Computed values

crystal & case & functional & remark & result \\
\hline
the reaction CH3CHOH* → CH3CHO* + H* on Ru(0001) & - & optB88-vdW//rev-vdW-DF2 & not checked against measurements & surface reaction energy ΔE, each adsorbate in its own cell -0.54 eV \\
bare Mo(110) slab & reaction C4H7O* + H2O → butanal + OH* at a full inhibitor layer of butanal (bound by butanal → C4H7O* + ½ H2; 5.9 per nm²), surface cell area 1.54 nm² & optB88-vdW//r2SCAN+rVV10 & r2SCAN+rVV10 missed its lab check on layers' densities and losses; the reference surface relaxed to a lower form & reaction energy from the separated reactants to the adsorbed products -0.59 eV; reaction energy from the separated reactants to the separated products 0.19 eV; reaction energy from the separated reactants to the separated products, with the surface annealed 0.12 eV; ΔE_des (gaseous product) 0.78 eV \\
Si(100)-(2×1), with one H on each dimer atom & etch step (*O)(*Si)(*SiH)SiH + F2(g) → (*O)(*Si)SiHF + *SiHF (F2 breaking the Si-Si dimer bond; O inserted in one of its back bonds), 1.18 nm² cell & ωB97M-V//r2SCAN+rVV10 with a CCSD(T) cluster correction & not checked against measurements & reaction energy from the separated reactants to the product -8.49 eV \\
TaI* + H* → Ta* + HI* on TaSi2 (10-12), Si-terminated surface & - & optB88-vdW//rev-vdW-DF2 & this method puts whole depositions too far uphill & surface reaction energy ΔE, each adsorbate in its own cell 2.64 eV \\